Computed values

## bismuth antimonate (010) surface (space group Cmmm, #65), 7.4 Å thick film
PBE+D4 results
VBM depth below vacuum: 6.29 eV

## zinc-blende SiGe (space group F-43m), (110) surface, 11.9 Å film, hydrogen-capped
DFT (LDA) results
remark: doubtful: it includes the strain energy of another functional's geometry
surface formation energy with respect to the bulk and H2 molecules: 0.201 J/m²

## HfZrBr8 (space group P2, #3)
PBE+D3(BJ) results
enthalpy of formation: -1.64 eV/atom

## TaNb2Ru9 (space group P-3m1), (0001) surface, 6.7 Å film
DFT-PBEsol results
electronic DOS in a window of about ±0.2 eV centered on the Fermi energy: 1.287 states/eV per atom

## PtNiGeSi (100) surface (space group Pmn2_1, #31), 7.0 Å thick film
DFT-PBEsol results
work function Φ: 4.86 eV

## wurtzite InAs (space group P63mc), (10-10) surface, 14.9 Å film
RPBE results
remark: doubtful: it includes the strain energy of another functional's geometry
surface energy: 0.33 J/m²
experiment: InAs (F-43m): surface energy 0.43 J/m² (single crystal, (110) face, indentation)

## LaIn3 (space group Pm-3m, #221), neutral V_La, simulation box of 32 atoms
DFT-PBE results
electronic DOS in a window of about ±0.4 eV centered on the Fermi energy: 0.572 states/eV per atom

## InAl2P3 (space group Imm2)
DFT (LDA) results
calculated minimum direct band gap: 1.563 eV

## SnSi3 (110) surface (space group C2/m, #12), 11.6 Å layer with hydrogen surface passivation
MACE-MPA-0 (machine-learned potential) results
surface formation energy with respect to the bulk and H2 molecules: 0.148 J/m²

## galena (PbS) (space group Fm-3m), (001) surface, 15.0 Å film
WC results
surface energy: 0.32 J/m²

## SRO (space group Cmcm, #63), neutral V_O (5-fold site), simulation box of 30 atoms
DFT (LDA) results
maximum host-atom displacement Δr_max: 0.117 Å

## Sn2SSe3 (space group P3m1, #156), neutral V_S, vs. pure elements, 24 atoms/cell
PBE+D3(BJ) results
formation energy: 1.59 eV